Relaxed structures from a DFT study of In on Si's site at the Si core of the 90° Shockley partial in SiC (F-43m)

They can include metastable forms and reference structures, such as a clean host or a free molecule. Learned potentials proposed many of the starting structures, and made any amorphous part.

The defect in the dipole's cell (C288InSi287, charge +1), relaxed in r2SCAN:
576
Lattice="15.0888 -15.1411 0.0158 16.9147 15.1411 -0.0209 0 0 12.3218" pbc="T T T"
Si 17.451 -12.28 0.014
C 12.056 -10.422 0.011
C 17.393 -10.394 0.009
Si 13.836 -9.783 0.01
C 8.446 -7.884 0.018
C 13.827 -7.888 0.006
C 20.928 -5.374 0.004
Si 22.701 -4.78 0.02
Si 6.577 -4.691 0.015
C 22.755 -2.897 0.021
C 27.845 -2.919 0.007
C 6.33 -2.843 0.017
Si 2.862 -2.199 0.014
C 2.617 -0.305 0.032
Si 0.807 0.321 0.004
Si 6.034 0.434 0.025
C 27.268 2.155 0.005
Si 29.043 2.825 -0.006
C 12.844 4.749 -0.001
C 18.146 4.731 -0.002
C 23.549 4.682 0.029
Si 25.352 5.33 0.005
Si 14.622 5.372 -0.002
Si 19.946 5.352 0.003
C 9.339 7.244 -0.003
C 14.627 7.247 0.003
C 19.959 7.245 0.002
Si 11.102 7.855 0.017
Si 16.396 7.884 -0.002
Si 21.749 7.879 0.008
C 11.081 9.714 0.046
C 16.358 9.77 -0.004
C 21.715 9.768 -0.001
Si 12.827 10.355 0.004
Si 18.123 10.406 -0.007
C 18.021 12.297 -0.013
Si 14.469 12.905 -0.017
Si 23.545 2.757 0.064
Si 24.525 -2.321 0.169
C 25.058 -0.5 0.605
C 26.591 -0.495 1.316
C 13.052 -12.94 1.547
C 14.739 -10.409 1.549
C 20.023 -10.347 1.537
Si 16.503 -9.77 1.549
C 11.135 -7.898 1.55
C 16.493 -7.884 1.545
C 21.773 -7.869 1.539
Si 12.933 -7.264 1.548
Si 23.544 -7.285 1.549
Si 18.26 -7.245 1.544
C 12.976 -5.361 1.547
C 18.295 -5.365 1.541
C 7.558 -5.295 1.549
Si 9.404 -4.706 1.549
Si 14.779 -4.737 1.543
Si 20.069 -4.747 1.543
C 20.154 -2.865 1.536
C 14.891 -2.841 1.542
Si 11.344 -2.222 1.547
Si 16.704 -2.208 1.534
C 22.172 -0.379 1.487
C 11.617 -0.304 1.536
C 16.931 -0.319 1.52
Si 13.482 0.342 1.534
Si 18.763 0.313 1.494
Si 30.173 0.309 1.512
Si 8.439 0.578 1.464
C 3.254 2.237 1.538
C 13.622 2.22 1.532
C 18.955 2.2 1.524
C 8.408 2.374 1.525
Si 20.794 2.806 1.531
Si 4.962 2.934 1.527
Si 15.42 2.852 1.533
C 15.484 4.734 1.538
C 20.843 4.709 1.541
C 26.244 4.662 1.54
C 10.208 4.778 1.534
Si 6.685 5.423 1.514
Si 11.979 5.378 1.545
Si 17.271 5.368 1.538
C 22.667 7.25 1.55
C 17.284 7.256 1.54
Si 13.744 7.87 1.546
Si 19.067 7.888 1.54
C 13.71 9.745 1.547
C 19.034 9.784 1.538
Si 15.46 10.393 1.537
Si 20.814 10.428 1.537
C 15.367 12.277 1.525
Si 17.104 12.927 1.527
C 16.888 14.82 1.52
Si 14.811 -12.298 1.552
Si 11.133 -9.812 1.553
Si 7.547 -7.231 1.559
C 23.543 -5.441 1.557
Si 25.293 -4.835 1.624
C 3.788 -2.809 1.577
C 9.568 -2.845 1.647
Si 21.928 -2.268 1.551
Si 26.966 -2.329 1.554
Si 5.57 -2.159 1.567
C 5.333 -0.244 1.603
Si 3.465 0.352 1.564
Si 26.269 2.725 1.552
Si 10.185 2.935 1.551
Si 22.654 5.328 1.567
C 11.982 7.237 1.554
C 25.264 -2.994 1.714
C 24.383 2.107 1.656
Si 23.922 0.234 1.867
C 9.091 -0.286 2.965
C 29.279 -0.339 3.012
Si 21.342 0.271 3.015
Si 27.402 0.263 2.964
C 15.712 -12.928 3.091
Si 17.456 -12.281 3.097
C 12.053 -10.43 3.09
C 17.393 -10.399 3.089
Si 13.834 -9.789 3.088
Si 19.141 -9.747 3.087
C 8.445 -7.89 3.098
C 13.828 -7.894 3.086
C 19.13 -7.879 3.084
Si 10.248 -7.258 3.098
Si 15.61 -7.259 3.084
Si 20.891 -7.262 3.082
C 10.281 -5.352 3.1
C 15.653 -5.369 3.081
C 20.905 -5.408 3.083
Si 22.671 -4.84 3.09
Si 12.095 -4.724 3.092
Si 17.437 -4.734 3.08
Si 6.657 -4.644 3.092
C 22.679 -3.016 3.086
C 27.847 -2.905 3.102
C 12.209 -2.811 3.105
C 17.543 -2.847 3.075
C 6.653 -2.671 3.089
Si 2.85 -2.2 3.099
Si 8.631 -2.158 3.065
Si 14.038 -2.211 3.09
Si 19.332 -2.221 3.073
C 2.623 -0.304 3.091
C 14.252 -0.315 3.087
C 19.546 -0.333 3.051
Si 0.819 0.323 3.073
Si 16.093 0.325 3.069
Si 10.844 0.36 3.101
C 11.006 2.236 3.069
C 16.272 2.211 3.07
C 21.655 2.158 3.094
C 27.243 2.16 3.065
C 5.807 2.375 3.08
Si 18.083 2.842 3.068
Si 29.033 2.813 3.061
Si 12.784 2.86 3.081
Si 7.545 3.008 3.071
C 12.839 4.733 3.081
C 18.153 4.734 3.075
C 23.545 4.679 3.129
C 7.566 4.838 3.06
Si 25.352 5.324 3.087
Si 9.336 5.409 3.077
Si 14.615 5.364 3.081
Si 19.955 5.359 3.08
C 14.624 7.242 3.084
C 9.337 7.256 3.08
C 19.975 7.264 3.079
Si 11.106 7.85 3.101
Si 16.394 7.882 3.08
Si 21.772 7.904 3.084
C 11.09 9.699 3.128
C 16.356 9.768 3.077
C 21.763 9.83 3.077
Si 12.826 10.358 3.094
Si 18.12 10.405 3.076
C 18.014 12.295 3.073
Si 14.464 12.915 3.057
Si 5.987 0.528 3.203
Si 23.533 2.757 3.185
Si 24.359 -2.345 3.265
C 23.846 -0.512 3.729
Si 8.101 0.525 4.308
C 22.306 -0.499 4.401
C 26.735 -0.382 4.548
C 13.038 -12.944 4.623
Si 14.805 -12.304 4.63
C 14.735 -10.415 4.629
C 20.022 -10.351 4.637
Si 11.154 -9.795 4.634
Si 16.5 -9.774 4.629
C 11.15 -7.895 4.632
C 16.491 -7.888 4.625
C 21.773 -7.863 4.626
Si 12.942 -7.262 4.626
Si 23.544 -7.275 4.637
Si 7.547 -7.237 4.638
Si 18.257 -7.249 4.623
C 12.987 -5.363 4.623
C 18.292 -5.372 4.621
C 23.545 -5.424 4.643
C 7.555 -5.304 4.636
Si 20.063 -4.759 4.621
Si 9.377 -4.685 4.634
Si 14.787 -4.737 4.621
C 20.141 -2.888 4.616
C 3.811 -2.827 4.627
C 14.905 -2.844 4.619
Si 21.911 -2.325 4.608
Si 26.96 -2.272 4.631
Si 5.585 -2.152 4.628
Si 16.709 -2.207 4.615
C 16.926 -0.318 4.605
Si 3.418 0.34 4.647
Si 13.427 0.338 4.642
Si 18.739 0.318 4.594
Si 30.153 0.306 4.572
C 3.248 2.233 4.627
C 13.63 2.219 4.615
C 18.943 2.206 4.611
C 8.424 2.334 4.568
Si 15.42 2.848 4.613
Si 20.774 2.822 4.618
Si 26.339 2.804 4.638
Si 4.961 2.925 4.634
Si 10.186 2.913 4.61
C 15.488 4.734 4.618
C 20.837 4.721 4.625
C 26.28 4.706 4.623
C 10.209 4.771 4.609
Si 22.647 5.341 4.649
Si 6.684 5.426 4.609
Si 11.98 5.375 4.626
Si 17.273 5.367 4.617
C 11.984 7.236 4.637
C 17.287 7.256 4.619
C 22.665 7.259 4.631
Si 13.746 7.869 4.626
Si 19.07 7.887 4.619
C 13.714 9.74 4.627
C 19.038 9.781 4.614
Si 15.461 10.396 4.616
Si 20.818 10.422 4.615
C 15.366 12.284 4.605
Si 17.105 12.929 4.607
C 16.89 14.822 4.587
Si 25.301 -4.823 4.682
C 25.278 -2.973 4.738
C 9.415 -2.744 4.657
Si 11.31 -2.17 4.651
C 5.178 -0.277 4.68
C 11.57 -0.274 4.682
C 24.556 2.14 4.741
Si 24.989 0.259 4.953
C 7.815 -0.284 5.983
Si 21.515 0.263 6.044
Si 8.33 -2.151 6.108
Si 19.345 -2.217 6.148
C 14.296 -0.317 6.148
C 19.632 -0.334 6.094
C 29.362 -0.342 6.128
Si 16.095 0.324 6.142
Si 27.568 0.261 6.082
C 21.688 2.16 6.135
Si 7.572 2.95 6.121
C 7.571 4.802 6.134
Si 9.337 5.397 6.15
C 18.032 12.299 6.148
Si 14.468 12.906 6.144
C 15.707 -12.929 6.173
Si 17.451 -12.283 6.177
C 12.059 -10.428 6.173
C 17.391 -10.396 6.171
Si 13.838 -9.787 6.171
Si 19.138 -9.733 6.168
C 8.447 -7.885 6.179
C 13.831 -7.893 6.166
C 19.135 -7.862 6.165
Si 10.249 -7.255 6.167
Si 15.612 -7.259 6.165
Si 20.901 -7.239 6.164
C 15.656 -5.368 6.161
C 20.927 -5.371 6.166
C 10.285 -5.34 6.156
Si 22.701 -4.78 6.181
Si 6.606 -4.698 6.176
Si 12.103 -4.729 6.159
Si 17.44 -4.732 6.16
C 22.755 -2.897 6.182
C 27.843 -2.918 6.168
C 6.531 -2.803 6.173
C 12.215 -2.832 6.153
C 17.552 -2.842 6.153
Si 2.879 -2.198 6.176
Si 14.05 -2.206 6.154
C 2.625 -0.308 6.196
Si 0.812 0.321 6.166
Si 6.04 0.367 6.192
C 16.275 2.212 6.152
C 27.268 2.154 6.167
C 5.865 2.263 6.153
C 11.065 2.345 6.152
Si 18.08 2.846 6.151
Si 23.544 2.757 6.225
Si 29.045 2.821 6.156
Si 12.821 2.9 6.157
C 18.151 4.735 6.159
C 23.548 4.683 6.189
C 12.863 4.764 6.163
Si 25.353 5.328 6.166
Si 14.628 5.38 6.161
Si 19.95 5.357 6.164
C 9.337 7.247 6.157
C 14.634 7.255 6.165
C 19.967 7.255 6.163
Si 11.102 7.856 6.179
Si 16.401 7.889 6.16
Si 21.758 7.888 6.169
C 11.08 9.716 6.207
C 16.363 9.775 6.156
C 21.734 9.791 6.159
Si 12.827 10.356 6.165
Si 18.129 10.41 6.155
Si 24.525 -2.321 6.33
Si 10.908 0.499 6.292
C 25.057 -0.499 6.766
Si 8.807 0.514 7.344
C 26.591 -0.494 7.477
C 9.425 -2.729 7.593
C 22.171 -0.378 7.647
C 8.442 2.328 7.636
C 13.053 -12.941 7.709
Si 14.812 -12.299 7.714
C 14.739 -10.411 7.711
C 20.025 -10.358 7.694
Si 11.135 -9.817 7.711
Si 16.503 -9.771 7.71
C 11.14 -7.907 7.703
C 16.493 -7.885 7.706
C 21.771 -7.869 7.698
Si 12.937 -7.268 7.704
Si 23.543 -7.285 7.71
Si 7.55 -7.233 7.723
Si 18.26 -7.244 7.705
C 12.984 -5.368 7.697
C 18.296 -5.364 7.702
C 23.542 -5.44 7.718
C 7.558 -5.297 7.711
Si 9.38 -4.673 7.67
Si 14.785 -4.737 7.699
Si 20.069 -4.745 7.705
C 20.154 -2.863 7.698
C 3.828 -2.811 7.721
C 14.906 -2.842 7.691
Si 21.928 -2.268 7.712
Si 26.965 -2.329 7.715
Si 11.357 -2.167 7.674
Si 16.713 -2.206 7.69
Si 5.618 -2.149 7.743
C 11.764 -0.304 7.727
C 16.943 -0.317 7.674
Si 3.479 0.346 7.731
Si 13.507 0.327 7.7
Si 18.767 0.315 7.652
Si 30.175 0.309 7.674
C 3.256 2.231 7.698
C 13.646 2.218 7.694
C 18.959 2.202 7.685
Si 26.269 2.725 7.713
Si 20.796 2.808 7.692
Si 4.97 2.914 7.683
Si 15.426 2.852 7.694
Si 10.194 2.954 7.681
C 15.493 4.737 7.699
C 20.845 4.712 7.702
C 26.245 4.662 7.701
C 10.215 4.799 7.698
Si 22.655 5.33 7.729
Si 6.685 5.421 7.67
Si 11.986 5.386 7.701
Si 17.275 5.371 7.699
C 11.987 7.245 7.715
C 17.29 7.26 7.7
C 22.669 7.254 7.712
Si 13.747 7.875 7.705
Si 19.072 7.893 7.702
C 13.713 9.749 7.708
C 19.042 9.788 7.698
Si 15.462 10.396 7.696
Si 20.824 10.431 7.7
C 15.368 12.28 7.683
Si 17.106 12.928 7.684
C 16.893 14.82 7.682
Si 25.292 -4.835 7.785
C 5.339 -0.256 7.785
C 24.383 2.107 7.816
C 25.264 -2.994 7.875
Si 23.921 0.234 8.028
C 9.099 -0.267 9.08
Si 27.402 0.263 9.124
C 17.393 -10.4 9.25
Si 13.834 -9.788 9.249
Si 19.142 -9.749 9.242
C 13.828 -7.894 9.246
C 19.13 -7.88 9.243
Si 10.248 -7.254 9.236
Si 15.609 -7.259 9.245
Si 20.892 -7.263 9.241
C 15.653 -5.368 9.241
C 20.904 -5.409 9.245
C 10.283 -5.345 9.212
Si 12.101 -4.727 9.232
Si 17.436 -4.732 9.241
C 22.678 -3.016 9.248
C 12.228 -2.824 9.218
C 17.543 -2.844 9.236
Si 2.854 -2.201 9.248
Si 14.056 -2.209 9.228
Si 19.332 -2.219 9.235
Si 8.644 -2.123 9.174
C 14.317 -0.317 9.245
C 19.546 -0.331 9.213
C 29.279 -0.339 9.173
Si 0.825 0.323 9.237
Si 10.874 0.349 9.211
Si 16.121 0.324 9.232
Si 21.342 0.272 9.177
C 11.014 2.238 9.213
C 16.282 2.212 9.233
C 27.243 2.16 9.226
C 5.816 2.362 9.234
Si 18.088 2.844 9.23
Si 29.033 2.813 9.223
Si 12.788 2.86 9.223
Si 7.561 2.981 9.169
C 12.843 4.735 9.239
C 18.156 4.736 9.237
C 7.57 4.825 9.201
Si 25.353 5.325 9.248
Si 9.336 5.411 9.23
Si 14.617 5.366 9.237
Si 19.957 5.361 9.242
C 14.626 7.244 9.243
C 9.337 7.259 9.242
C 19.976 7.265 9.241
Si 16.395 7.883 9.24
Si 21.774 7.907 9.249
C 16.357 9.769 9.237
C 21.765 9.832 9.241
Si 18.122 10.406 9.234
C 18.016 12.296 9.222
Si 14.464 12.915 9.217
C 15.714 -12.928 9.253
Si 17.459 -12.283 9.256
C 12.053 -10.43 9.251
C 8.446 -7.888 9.259
Si 22.67 -4.84 9.251
Si 6.661 -4.637 9.262
C 27.848 -2.904 9.262
C 6.657 -2.67 9.267
C 2.633 -0.305 9.258
C 21.656 2.159 9.255
Si 23.533 2.758 9.346
C 23.545 4.681 9.289
Si 11.106 7.852 9.26
C 11.091 9.701 9.289
Si 12.827 10.359 9.254
Si 24.359 -2.345 9.427
Si 6.017 0.512 9.377
C 23.845 -0.512 9.891
Si 8.118 0.575 10.415
C 9.572 -2.824 10.61
C 22.305 -0.499 10.563
C 26.734 -0.382 10.709
Si 30.152 0.306 10.732
C 8.424 2.377 10.697
Si 10.172 2.92 10.727
C 16.889 14.822 10.747
C 13.038 -12.943 10.785
Si 14.806 -12.303 10.79
C 14.735 -10.413 10.791
C 20.024 -10.347 10.791
Si 11.152 -9.789 10.791
Si 16.5 -9.773 10.789
C 11.146 -7.885 10.784
C 16.49 -7.887 10.786
C 21.776 -7.869 10.783
Si 12.939 -7.259 10.784
Si 23.545 -7.276 10.798
Si 7.548 -7.228 10.801
Si 18.257 -7.249 10.783
C 12.982 -5.361 10.778
C 18.29 -5.371 10.782
C 23.545 -5.424 10.805
C 7.561 -5.292 10.799
Si 20.062 -4.76 10.782
Si 25.302 -4.823 10.843
Si 9.405 -4.691 10.757
Si 14.783 -4.736 10.781
C 20.139 -2.888 10.779
C 3.776 -2.827 10.773
C 14.898 -2.843 10.777
Si 21.91 -2.325 10.77
Si 26.96 -2.272 10.792
Si 5.545 -2.163 10.801
Si 11.349 -2.22 10.758
Si 16.708 -2.206 10.777
C 11.616 -0.307 10.784
C 16.937 -0.318 10.777
Si 3.428 0.343 10.816
Si 13.492 0.338 10.77
Si 18.745 0.318 10.76
C 3.252 2.234 10.787
C 13.626 2.218 10.773
C 18.945 2.206 10.775
Si 20.776 2.822 10.78
Si 26.339 2.805 10.798
Si 4.963 2.934 10.779
Si 15.425 2.851 10.771
C 15.486 4.733 10.778
C 20.838 4.721 10.787
C 26.28 4.708 10.784
C 10.213 4.774 10.767
Si 22.649 5.342 10.81
Si 6.69 5.418 10.755
Si 11.979 5.377 10.777
Si 17.273 5.366 10.778
C 11.985 7.236 10.796
C 17.284 7.253 10.779
C 22.666 7.259 10.793
Si 13.746 7.868 10.784
Si 19.067 7.885 10.781
C 13.714 9.74 10.787
C 19.031 9.778 10.775
Si 15.46 10.395 10.776
Si 20.81 10.42 10.778
C 15.366 12.284 10.763
Si 17.105 12.929 10.763
C 25.279 -2.973 10.9
C 5.2 -0.273 10.857
C 24.557 2.141 10.902
Si 24.989 0.26 11.114
C 7.915 -0.044 12.201
Si 21.515 0.263 12.207
Si 27.567 0.262 12.243
C 15.707 -12.928 12.333
Si 19.14 -9.73 12.325
C 19.136 -7.861 12.324
Si 10.247 -7.251 12.327
Si 15.609 -7.257 12.327
Si 20.903 -7.243 12.323
C 15.65 -5.365 12.324
C 10.285 -5.342 12.315
Si 12.1 -4.733 12.321
Si 17.436 -4.733 12.322
C 12.212 -2.833 12.317
C 17.545 -2.843 12.318
In 8.384 -2.172 12.283
Si 14.043 -2.216 12.318
Si 19.342 -2.218 12.311
C 14.281 -0.319 12.317
C 19.633 -0.335 12.26
C 29.361 -0.342 12.288
Si 16.097 0.322 12.309
Si 11.105 0.489 12.313
C 16.268 2.209 12.315
C 21.688 2.159 12.297
C 5.85 2.302 12.315
C 11.005 2.294 12.305
Si 18.078 2.843 12.313
Si 12.814 2.892 12.311
Si 7.568 2.963 12.262
C 7.572 4.807 12.296
Si 9.338 5.395 12.306
